First-principles data

Calculations on an O atom (bonded to 3 In and 1 Zn; 3.32 Å from the defect) at an O vacancy holding one H (charge +1; as H on metal; the missing O was bonded to 1 In, 1 Ga and 1 Zn; nearest metals Ga at 1.6 Å, Zn at 2.1 Å, In at 2.5 Å, Zn at 3.0 Å and In at 3.6 Å) in reduced-density amorphous InGaZnO4 (ρ = 5.24 g cm⁻³) with r²SCAN (remark: such values missed their lab check; a learned potential made the glass) yield a ¹⁷O quadrupole coupling constant (C_Q) of 3.57 MHz and an electric field gradient asymmetry parameter of 0.48.